Calculated properties

Q: What does HSE06 (partly with r2SCAN force constants) + T-matrix and Boltzmann transport give for a P_i center in magnesium oxide (MgO) (1×10²⁰ cm⁻³ of defects in the -1 charge state, neglecting phonon-carrier scattering) (remark: the same calculation in r2SCAN missed its lab check on dopants that give free carriers; the defect's scattering is probably a little low)?
A: The avg. phonon-defect relaxation rate 1/τ_def (f = 2 THz) is 16 ns⁻¹, the avg. phonon-defect relaxation rate 1/τ_def (f = 3 THz) is 130 ns⁻¹, the avg. phonon-defect relaxation rate 1/τ_def (f = 4 THz) is 430 ns⁻¹, the avg. phonon-defect relaxation rate 1/τ_def (f = 6 THz) is 420 ns⁻¹, the avg. phonon-defect relaxation rate 1/τ_def (f = 8 THz) is 240 ns⁻¹ and the avg. phonon-defect relaxation rate 1/τ_def (f = 12 THz) is 320 ns⁻¹.

Q: What does DD-PBE0 on HSE06 geometries give for a Rh_Al center in alpha-Al2O3 (charge -2, spin 1, about C3 symmetry, nucleus: Al with 6 O at 1.91 to 1.93 Å, 2.66 Å from the atom with the most spin) (remark: the isotropic part lacks core polarization)?
A: The isotropic component of the aluminum-27 hyperfine interaction is -2.67 MHz and the ²⁷Al anisotropic hyperfine constant b (A∥ = a + 2b) is 0.79 MHz.

Q: What does PBEsol on rescaled r2SCAN geometries give for one additional O atom incorporated in an amorphous Ni60Nb40 matrix (averaged over supercells, half-occupancy condition for the most stable site with an ideal triplet O2 gas) (remark: not checked against measurements; a most stable site has a host atom moved to another place, and a lower one may have been missed; a learned potential made the glass)?
A: The common logarithm of the gas pressure p (bar) at 25 °C is -111.0, the common logarithm of the gas pressure p (bar) at 100 °C is -86.8 and the common logarithm of the gas pressure p (bar) at 400 °C is -44.1.

Task: estimate the PBEsol ΔSCF on r2SCAN+rVV10 geometries result for a surface Ti atom (bonded to 5 O, and to N of the adsorbate; 0.8 Å below the adsorbate-free surface's top heavy atom) beside intact adsorbed NF3 on bare anatase TiO2(101) (coverage 0.86 per nm²) (remark: its lab check passed, but had no case like this; its calibration, in a metal, may not carry over; at best metastable, as a reacted form is lower; less sure for a transition metal in a compound).
Answer: Ti 2p3/2 binding energy (referenced to the vacuum level of the adsorbate-free surface, calibrated to one measured line) 462.91 eV

Task: estimate the RPBE on rescaled r2SCAN geometries result for an I_i center in intermetallic OsAl (No. 221) (I on the Al site with the host atom pushed off it, p(HI) = p(H2) = 1 bar, assuming no compound formation) (remark: not checked against measurements; the lowest interstitial has a host atom off its site, which may take a high barrier to reach; the small cell strains the interstitial, raising its energy).
Answer: common logarithm of the equilibrium I-to-host atom ratio in solid solution at 100 °C -143.6, common logarithm of the equilibrium I-to-host atom ratio in solid solution at 400 °C -81.8 and common logarithm of the equilibrium I-to-host atom ratio in solid solution at 800 °C -53.1

Task: estimate the r2SCAN with HSE06 band edges result for a Zr_Mg center in normal spinel Al2MgO4.
Answer: ZPL energy for hole capture by the +1 charge state 5.35 eV, Franck-Condon shift d_FC for capture of a hole by a center of charge +1 1.24 eV, average phonon energy ⟨ħω⟩ for hole trapping at a defect of charge +1 90 meV, Huang–Rhys factor (lower bound) for hole capture in the +1 charge state 13.8, classical activation barrier to radiationless hole capture at a centre of charge +1 3.40 eV and PL band width W(300 K) for hole capture by the +1 state 0.81 eV

Task: estimate the PW6B95-D3(BJ)//ωB97X-D3(BJ) result for the gas-phase ligand-exchange reaction SiHCl3 + In(CH3)3 → SiHCl2CH3 + In(CH3)2Cl (remark: not checked against measurements).
Answer: enthalpy of reaction at 298 K -85.4 kJ/mol

Task: estimate the r2SCAN+rVV10 result for a Sn atom (in C4H12N2Sn; bonded to 2 N, and to 2 O of the surface) of the adsorbed product of the step O-H* + O-Sn(NMe2)3* → (O)2Sn(NMe2)2* + HNMe2 (earlier: Sn(NMe2)4 binds at O-H and loses NMe2 as HNMe2) on hydroxylated monoclinic HfO2(-111), with 2.3 terminal OH and 2.3 bridging OH per nm² (coverage 0.76 per nm²) (remark: the product may have lower forms).
Answer: distance from Sn to its nearest bonded N neighbour 2.02 angstrom, Sn-N bond length (max) 2.17 angstrom, min. Sn-O bond length (to surface) 1.93 angstrom, max. Sn-O bond length (adsorbate-substrate) 2.01 angstrom and vertical offset Δz from the highest non-H atom of the pre-adsorption surface 0.6 angstrom